Calculated properties

Formula  Theory  Remark  Result
hexagonal YGa2(11-20)/cubic PrH2(110)  r2SCAN+rVV10  -  work of separation 1.31 J/m²; shortest distance across 2.45 Å; contact potential 2.57 eV
orthorhombic InOF(011)/cubic CdTe(110)  r2SCAN+rVV10  -  work of separation 0.55 J/m²; shortest distance across 2.20 Å; interface dipole 0.12 eV
H-phase Ti2AlN(0001)/orthorhombic GdAlO3(110)  r2SCAN+rVV10  this method failed a lab check: work of separation  work of separation 2.37 J/m²
interface between NiAl(110) and B-terminated MgB2(0001) (aluminium diboride type)  r2SCAN+rVV10  -  work of separation 3.99 J/m²; work of adhesion (at most twice the metal's surface energy) 3.99 J/m²; contact angle 4 degrees; spacing 1.76 Å
cubic Ge(110)/mullite-type Bi2Al4O9(100)  r2SCAN+rVV10  -  work of separation 1.13 J/m²; shortest distance across 1.84 Å; interface dipole 1.76 eV
P63/mmc K3P(10-10) on R-3m CdCl2(0001)  r2SCAN+rVV10  -  work of separation 0.26 J/m²; shortest distance across 3.03 Å; interface dipole -1.96 eV
tetragonal NiF2(100)/cubic SnTe(110)  r2SCAN+rVV10  -  work of separation 0.87 J/m²; shortest distance across 2.35 Å; interface dipole 1.34 eV
hexagonal NdGa2(0001)/cubic GaP(110)  r2SCAN+rVV10  this method failed a lab check: work of separation  work of separation 1.90 J/m²
I4/mmm Ca4Sb2O(001) on F-43m CdTe(100)  r2SCAN+rVV10  -  work of separation 0.75 J/m²; shortest distance across 2.87 Å; interface dipole -0.93 eV
P63/mmc Ti2AlC(0001) on Pnma ZrGe(001)  r2SCAN+rVV10  -  work of separation 3.57 J/m²; shortest distance across 2.53 Å; contact potential 0.93 eV
interface between Ir(001) and PtCoO2(11−20) (delafossite type)  r2SCAN+rVV10  -  work of separation 3.03 J/m²; work of adhesion (at most twice the metal's surface energy) 3.03 J/m²; contact angle 98 degrees; spacing 2.03 Å
Hf(0001) on TiSi2(001) (C49 structure)  r2SCAN+rVV10  this method failed its lab check  work of separation 4.00 J/m²; work of adhesion (at most twice the metal's surface energy) 4.00 J/m²; contact angle 32 degrees
tetragonal NbRu(110)/tetragonal SrAu2O4(112)  r2SCAN+rVV10  this method failed a lab check: work of separation  work of separation 5.67 J/m²
fcc Co(111)/chalcopyrite CuBS2(103)  r2SCAN+rVV10  this method failed a lab check: work of separation  work of separation 1.83 J/m²
interface between Ir(111) and Sn-terminated Ti2SnC(0001) (211 MAX type)  r2SCAN+rVV10  this method failed its lab check  work of separation 3.65 J/m²; work of adhesion (at most twice the metal's surface energy) 3.65 J/m²; contact angle 75 degrees
tetragonal MgAs4(100)/tetragonal Ga2AsP(112) [zincblende (110)]  r2SCAN+rVV10  -  work of separation 0.80 J/m²; shortest distance across 2.41 Å; interface dipole -0.18 eV
cubic Ag2O(110)/B1 NaI(100)  r2SCAN+rVV10  -  work of separation 0.75 J/m²; shortest distance across 2.21 Å; interface dipole -0.42 eV
body-centered cubic Nb(100)/tetragonal BaNb4O6(001)  r2SCAN+rVV10  -  work of separation 2.46 J/m²; shortest distance across 2.17 Å; contact potential 0.47 eV
I-42d CdSnAs2(100) on I-42d CuAlTe2(001), fit 2  r2SCAN+rVV10  -  work of separation 1.61 J/m²; shortest distance across 2.37 Å; interface dipole -1.08 eV
cubic ThN(111)/monoclinic As2S3(010)  r2SCAN+rVV10  this method failed a lab check: work of separation  work of separation 0.40 J/m²
cubic BP(110)/pyrochlore-type La2Zr2O7(110)  r2SCAN+rVV10  -  work of separation 0.71 J/m²; shortest distance across 1.42 Å; interface dipole 1.64 eV
α-Al(111)/hexagonal Ta2GaC(0001)  r2SCAN+rVV10  -  work of separation 3.97 J/m²; shortest distance across 2.65 Å; contact potential -1.00 eV
trigonal Ge2Sb2Te5(0001)/rhombohedral MgPSe3(0001)  r2SCAN+rVV10  -  work of separation 0.23 J/m²; shortest distance across 3.70 Å; interface dipole 0.02 eV
cubic NiAl(110)/tetragonal CoSn2(101)  r2SCAN+rVV10  -  work of separation 1.97 J/m²; shortest distance across 2.39 Å; contact potential 0.50 eV
interface between CuPd(110) and BN(0001) (layered boron nitride structure)  r2SCAN+rVV10  this method failed its lab check  work of separation 0.59 J/m²; work of adhesion (at most twice the metal's surface energy) 0.59 J/m²; contact angle 134 degrees
tetragonal Cu2ZnGeS4(001)/orthorhombic CaTiO3(010)  r2SCAN+rVV10  -  work of separation 0.92 J/m²; shortest distance across 1.92 Å; interface dipole -0.11 eV
trigonal PtS2(0001)/hexagonal CdS(10-10)  r2SCAN+rVV10  -  work of separation 0.28 J/m²; shortest distance across 3.02 Å; interface dipole -0.28 eV
interface between Sb(0001) and CaMoO4(001) (scheelite type)  r2SCAN+rVV10  this method failed a lab check: a work of adhesion's change between two substrates  work of separation 0.30 J/m²; work of adhesion (at most twice the metal's surface energy) 0.30 J/m²
hexagonal Si3N4(11-20)/cubic InAs(110)  r2SCAN+rVV10  -  work of separation 1.37 J/m²; shortest distance across 2.16 Å; interface dipole 2.03 eV
cubic FeCo(110)/orthorhombic ScAlN2(110) [wurtzite (10-10)]  r2SCAN+rVV10  this method failed a lab check: work of separation  work of separation 2.42 J/m²
rhombohedral CsICl2(01-12)/high-temperature BaGeO3(001)  r2SCAN+rVV10  -  work of separation 0.31 J/m²; shortest distance across 3.00 Å; interface dipole 0.93 eV
cubic Sc2O3(110)/tetragonal AlInP2(112) [zincblende (110)]  r2SCAN+rVV10  -  work of separation 0.85 J/m²; shortest distance across 1.79 Å; interface dipole -1.41 eV